DFT results

amorphous indium gallium zinc oxide with an atomic ratio of In:Ga:Zn = 1:2:1, Ga atom (bonded to 4 O; 3.64 Å from the defect) at an O vacancy holding two H (charge +2; as one H on metal and a hydroxyl; the missing O was bonded to 2 Ga and 1 Zn; nearest metals Ga at 1.6 Å, Zn at 2.7 Å, Ga at 2.8 Å, Ga at 2.8 Å and Ga at 3.1 Å); LAK on r2SCAN geometries (remark: such values missed their lab check; a learned potential made the glass; the sign means little, as η is near 1); ⁷¹Ga quadrupolar coupling constant C_Q -18.7 MHz
amorphous Ga-Zn-O with Ga:Zn = 2:1, Ga atom (bonded to 4 O; 3.57 Å from the defect) at interstitial H (charge -1; as H on metal; nearest metals Ga at 1.6 Å, Ga at 3.3 Å, Ga at 3.4 Å, Ga at 3.5 Å and Ga at 3.5 Å); LAK on r2SCAN geometries (remark: such values missed their lab check; a learned potential made the glass; usually not the lowest form at this charge; the sign means little, as η is near 1); ⁷¹Ga quadrupolar coupling constant C_Q 14.6 MHz
amorphous Ga-Zn-O with Ga:Zn = 1:5, Ga atom (bonded to 4 O; 2.86 Å from the defect) at interstitial H (charge -1; as H on metal; nearest metals Zn at 1.7 Å, Zn at 1.7 Å, Ga at 2.9 Å, Zn at 3.2 Å and Zn at 3.2 Å); LAK on r2SCAN geometries (remark: such values missed their lab check; a learned potential made the glass; usually not the lowest form at this charge; the sign means little, as η is near 1); ⁷¹Ga quadrupolar coupling constant C_Q 15.2 MHz
amorphous Ga-Zn oxide (Ga:Zn = 5:1), Ga atom (neighbours O at 1.83, 1.85 and 1.90 Å; H at 1.56 Å; nearest metal Ga at 2.94 Å; 1.56 Å from the defect) at an O vacancy holding one H (charge +1; as H on metal; the missing O was bonded to 2 Ga and 1 Zn; nearest metals Ga at 1.7 Å, Zn at 2.0 Å, Ga at 2.5 Å, Ga at 2.8 Å and Ga at 3.2 Å); HSE06 on r2SCAN geometries (remark: such values missed their lab check; a learned potential made the glass; the sign means little, as η is near 1); ⁷¹Ga quadrupolar coupling constant C_Q -16.4 MHz; η (EFG) 0.94
amorphous In-Ga oxide (In:Ga = 1:5), Ga atom (bonded to 5 O; 3.88 Å from the defect) at interstitial H (charge +1; as a hydroxyl; nearest metals Ga at 2.2 Å, Ga at 2.5 Å, In at 2.6 Å, Ga at 2.8 Å and Ga at 3.0 Å); r²SCAN (remark: such values missed their lab check; a learned potential made the glass); ⁷¹Ga quadrupolar coupling constant C_Q 24.8 MHz; η (EFG) 0.57
amorphous-phase Ga$_{2}$O$_{3}$, Ga atom (bonded to 5 O; 4.00 Å from the defect) at an O vacancy holding one H (charge -1; as H on metal; the missing O was bonded to 3 Ga; nearest metals Ga at 1.4 Å, Ga at 1.7 Å, Ga at 2.1 Å, Ga at 3.1 Å and Ga at 3.5 Å); LAK on r2SCAN geometries (remark: such values missed their lab check; a learned potential made the glass; metals trap two of the electrons); ⁷¹Ga quadrupolar coupling constant C_Q 16.6 MHz
amorphous In-Ga oxide (In:Ga = 1:2), Ga atom (bonded to 4 O; 3.56 Å from the defect) at interstitial H (charge -1; as H on metal; nearest metals Ga at 1.5 Å, In at 2.7 Å, Ga at 2.8 Å, Ga at 3.5 Å and Ga at 3.6 Å); HSE06 on r2SCAN geometries (remark: such values missed their lab check; a learned potential made the glass; usually not the lowest form at this charge; includes a lasting rearrangement of the glass); ⁷¹Ga quadrupolar coupling constant C_Q 19.1 MHz
amorphous In-Ga oxide (In:Ga = 2:1), Ga atom (bonded to 4 O; 3.95 Å from the defect) at an O vacancy (charge +2; the missing O was bonded to 2 In and 2 Ga; nearest metals In at 2.1 Å, Ga at 2.2 Å, In at 2.2 Å, Ga at 2.5 Å and Ga at 3.7 Å); LAK on r2SCAN geometries (remark: such values missed their lab check; a learned potential made the glass); ⁷¹Ga quadrupolar coupling constant C_Q 23.6 MHz
amorphous indium gallium zinc oxide with an atomic ratio of In:Ga:Zn = 1:3:2, Ga atom (bonded to 5 O; to 4 O without the defect; 2.81 Å from the defect) at an O vacancy (charge +2; the missing O was bonded to 1 In and 2 Ga; nearest metals In at 2.2 Å, Ga at 2.4 Å, Ga at 2.8 Å, Ga at 2.9 Å and Zn at 3.0 Å); r²SCAN (remark: such values missed their lab check; a learned potential made the glass; the sign means little, as η is near 1); ⁷¹Ga quadrupolar coupling constant C_Q 14.0 MHz; η (EFG) 0.95
amorphous Ga-Zn-O with Ga:Zn = 1:2, Ga atom (bonded to 4 O; 2.39 Å from the defect) at interstitial H (charge -1; as a hydroxyl; nearest metals Ga at 2.4 Å, Ga at 2.5 Å, Zn at 2.8 Å, Ga at 2.8 Å and Zn at 3.3 Å); HSE06 on r2SCAN geometries (remark: such values missed their lab check; a learned potential made the glass; it may ionize in a larger cell; metals trap two of the electrons, and in HSE06 such forms are almost never as stable as charge +1; includes a lasting rearrangement of the glass); ⁷¹Ga quadrupolar coupling constant C_Q -13.3 MHz
amorphous indium gallium zinc oxide with an atomic ratio of In:Ga:Zn = 4:1:1, Ga atom (with a share of the trapped electrons; neighbours O at 1.85, 1.87 and 1.90 Å; nearest metal In at 2.79 Å; 1.66 Å from the defect) at an O vacancy with one H 3.7 Å away (charge -1; as H on metal; the missing O was bonded to 4 In; the metals nearest to the vacant site are Ga at 1.7 Å, In at 1.7 Å, In at 1.8 Å, In at 3.2 Å and Zn at 3.6 Å); r²SCAN (remark: such values missed their lab check; a learned potential made the glass; it may ionize in a larger cell; metals trap two of the electrons, and in HSE06 such forms are almost never as stable as charge +1; the sign means little, as η is near 1); ⁷¹Ga quadrupolar coupling constant C_Q 9.7 MHz; η (EFG) 0.83
amorphous In-Ga-Zn oxide (In:Ga:Zn = 3:2:1), Ga atom (neighbours O at 1.83, 1.83 and 1.84 Å; H at 1.57 Å; nearest metal Ga at 2.96 Å; 1.57 Å from the defect) at interstitial H (charge -1; as H on metal; nearest metals Ga at 1.6 Å, Zn at 1.8 Å, Ga at 2.9 Å, Ga at 3.2 Å and In at 3.4 Å); r²SCAN (remark: such values missed their lab check; a learned potential made the glass; usually not the lowest form at this charge); ⁷¹Ga quadrupolar coupling constant C_Q -12.0 MHz; η (EFG) 0.77